According to MACE-MPA-0 (machine-learned potential), CuIrNi2Al4 (space group Pmm2, orthorhombic) has a shear modulus (Hill average) of 63.83 GPa, a Young's modulus (Hill average) of 171.4 GPa, a Poisson's ratio (Hill average) of 0.342, a longitudinal speed of sound in a polycrystal of 5.827 km/s, a transverse speed of sound in a polycrystal of 2.853 km/s and an elastic Debye temperature of 408.5 K.
At the PET-OMat-S (machine-learned potential) level, Ti4Au (space group Fmmm) shows a shear modulus (Hill average) of 48.03 GPa, a Young's modulus (Hill average) of 125.7 GPa, a Poisson's ratio (Hill average) of 0.309, a longitudinal speed of sound in a polycrystal of 4.811 km/s, a transverse speed of sound in a polycrystal of 2.531 km/s and an elastic Debye temperature of 326.4 K.
At the PET-OMat-S (machine-learned potential) level, AgCuCdSiSe4 (space group I-4, tetragonal) shows a shear modulus (Hill average) of 19.81 GPa, a Young's modulus (Hill average) of 52.98 GPa, an elastic constant C11 of 72.03 GPa, an elastic constant C12 of 48.29 GPa, an elastic constant C13 of 44.87 GPa and an elastic constant C33 of 68.45 GPa.
According to r2SCAN, Sr4ZnCdSn4O2S12 (space group P-4, tetragonal) (with the lattice vectors of Sr4ZnCdGe4O2S12) has a shear modulus (Hill average) of 20.43 GPa, a Young's modulus (Hill average) of 55.18 GPa, an elastic constant C11 of 90.16 GPa, an elastic constant C12 of 51.87 GPa and an elastic constant C13 of 40.81 GPa.
According to PET-OMAD-S (machine-learned potential), Hg3CdS4 (space group Amm2, orthorhombic) has a shear modulus (Hill average) of 14.98 GPa, a Young's modulus (Hill average) of 41.43 GPa, a Poisson's ratio (Hill average) of 0.383, a longitudinal speed of sound in a polycrystal of 3.369 km/s, a transverse speed of sound in a polycrystal of 1.469 km/s and an elastic Debye temperature of 168.5 K.
According to SevenNet-0 (machine-learned potential), AgAsSe (space group P21/m) (remark: doubtful: it relaxed to a cell whose proportions differ from the given one's by over 8%) has a shear modulus (Hill average) of 11.04 GPa, a Young's modulus (Hill average) of 30.66 GPa, a Poisson's ratio (Hill average) of 0.388, a longitudinal speed of sound in a polycrystal of 3.069 km/s, a transverse speed of sound in a polycrystal of 1.311 km/s and an elastic Debye temperature of 156.1 K.
At the PET-OMat-S (machine-learned potential) level, Fe4RhGa5 (space group P4/mmm, tetragonal) shows a shear modulus (Hill average) of 65.12 GPa, a Young's modulus (Hill average) of 172.7 GPa, an elastic constant C11 of 215.6 GPa, an elastic constant C12 of 125.6 GPa, an elastic constant C13 of 144.5 GPa and an elastic constant C33 of 233.2 GPa.
At the PBEsol level, Hg3PbTe4 (space group P-43m, cubic) shows a shear modulus (Hill average) of 4.10 GPa, a Young's modulus (Hill average) of 11.87 GPa, an elastic constant C11 of 43.60 GPa, an elastic constant C12 of 33.73 GPa, an elastic constant C44 of 3.63 GPa and a Poisson's ratio (Hill average) of 0.447.
According to PET-MAD-S 1.6 (machine-learned potential), NbSbO5 (space group P4/nmm, tetragonal) (with the lattice vectors of NbVO5) has a shear modulus (Hill average) of 29.08 GPa, a Young's modulus (Hill average) of 79.58 GPa, an elastic constant C11 of 181.2 GPa, an elastic constant C12 of 114.0 GPa, an elastic constant C13 of 92.91 GPa and an elastic constant C33 of 85.84 GPa.
According to EAM (force field), MgFe2Pd9 (space group I4/mmm, tetragonal) (I4/mmm chemical order, 67% hetero-pairs) has a shear modulus (Hill average) of 46.88 GPa, a Young's modulus (Hill average) of 129.3 GPa, a highest zone-centre vibration of the computed cell of 393.1 cm⁻¹, an energy relative to the P4/mmm order of 16.11 meV/atom, a Poisson's ratio (Hill average) of 0.379 and a longitudinal speed of sound in a polycrystal of 4.827 km/s.
According to PET-OMAD-S (machine-learned potential), Ta2SiGe (space group Pmmm, orthorhombic) has a shear modulus (Hill average) of 61.27 GPa, a Young's modulus (Hill average) of 164.7 GPa, a Poisson's ratio (Hill average) of 0.344, a longitudinal speed of sound in a polycrystal of 4.622 km/s, a transverse speed of sound in a polycrystal of 2.256 km/s and an elastic Debye temperature of 299.7 K.
According to rVV10, AsPTe3 (space group C2/m, monoclinic) has a shear modulus (Hill average) of 22.72 GPa, a Young's modulus (Hill average) of 57.00 GPa and a Poisson's ratio (Hill average) of 0.254.
At the MACE-MPA-0 (machine-learned potential) level, Rb2Ge2Se5 (space group P21/c) shows a shear modulus (Hill average) of 3.78 GPa, a Young's modulus (Hill average) of 9.99 GPa, a Poisson's ratio (Hill average) of 0.323, a longitudinal speed of sound in a polycrystal of 2.009 km/s, a transverse speed of sound in a polycrystal of 1.028 km/s and an elastic Debye temperature of 103.2 K.
According to GFN1-xTB (tight binding), Ga3PAs2 (space group I-4m2) (on the lattice of In3PAs2) has a shear modulus (Hill average) of 24.12 GPa, a Young's modulus (Hill average) of 55.62 GPa, an elastic constant C11 of 61.07 GPa, an elastic constant C12 of 6.47 GPa, an elastic constant C13 of 12.68 GPa and an elastic constant C33 of 54.69 GPa.
According to SevenNet-0 (machine-learned potential), InBiS2 (space group C2/m) has a shear modulus (Hill average) of 9.83 GPa, a Young's modulus (Hill average) of 27.41 GPa, a Poisson's ratio (Hill average) of 0.394, a longitudinal speed of sound in a polycrystal of 3.080 km/s, a transverse speed of sound in a polycrystal of 1.290 km/s and an elastic Debye temperature of 144.4 K.
At the MACE-MPA-0 (machine-learned potential) level, Zr2SeS (space group P-3m1, trigonal) shows a shear modulus (Hill average) of 85.34 GPa, a Young's modulus (Hill average) of 215.6 GPa, an elastic constant C11 of 226.8 GPa, an elastic constant C12 of 96.31 GPa, an elastic constant C13 of 114.8 GPa and an elastic constant C33 of 271.4 GPa.